Compound  Case  Functional  Remark  Increase in Gibbs energy at 25 °C across the pair of points setting the barrier in ωB97M-V [kJ mol⁻¹]
the aqueous cleavage of the Si-O bond of Si(OH)3-OAs(OH)2 (a cluster model of arsenic-doped oxide) by HF2⁻ with NH4⁺  3 further explicit waters, etchant at 1 mol/L, its parts already together, associative path  B3LYP-D4/C-PCM  this method missed its lab check  41.9
the aqueous cleavage of the Sn-O bond of Sn(OH)3-OSn(OH)2CH3 (a cluster model of a tin-oxo resist) by HF  3 further explicit waters, etchant at 1 mol/L, a path on which the metal first binds the new group  B3LYP-D4/C-PCM  this method missed its lab check; the metal has fewer neighbors than in many solids, so may react far more easily than its film; the metal may hold too few waters; ωB97M-V's barriers on metals are below measured ones; forms with a further bridge, which can be much lower, were left out  36.1